Calculated properties

According to r2SCAN ΔSCF on r2SCAN+rVV10 geometries, an O atom (bonded to C, and to Zn of the surface) of intact adsorbed Mo(CO)6 on bare, unpassivated amorphous InGaZnO4 (adsorbed at an areal density of 0.86/nm²) (remark: not checked against measurements; one small patch, and a learned potential made the glass) has a core-level O 1s binding-energy shift (relative to O bonded to C in gaseous hexacarbonylmolybdenum) of -0.07 eV, an initial-state part of the O 1s shift (relative to O bonded to C in gaseous hexacarbonylmolybdenum) of 1.03 eV and a final-state (screening) part of the O 1s shift (relative to O bonded to C in gaseous hexacarbonylmolybdenum) of -1.10 eV.
According to HSE06 ΔSCF on r2SCAN+rVV10 geometries, an O atom (bonded to C and Nb; one of 5 alike) of intact adsorbed Nb(OEt)5 on α-cristobalite SiO2(101) slab with single (Q3) silanols at a coverage of 4.9 nm⁻² (adsorbed at an areal density of 0.61/nm²) (remark: not checked against measurements) has a core-level O 1s binding-energy shift (relative to O bonded to C and Nb in gaseous Nb(OEt)5) of -0.34 eV.